Computed values

adsorbed tungsten cluster of 4 atoms on clean IrO2(110), best structure from the search, no reaction with the substrate / DFT-PBEsol (remark: the same calculation in r2SCAN+rVV10 missed its lab check; may include a change of the surface itself; a larger cell may hold a lower, longer shape; rests on an intact structure that is metastable against reacting with the surface; the thin slab distorts) / formation energy per atom with respect to bulk metal 1.36 eV / per-atom atomisation energy of the adsorbed cluster into gas-phase atoms, leaving the clean slab 7.79 eV / fragmentation energy into adsorbed clusters of 2 and 2 atoms -0.43 eV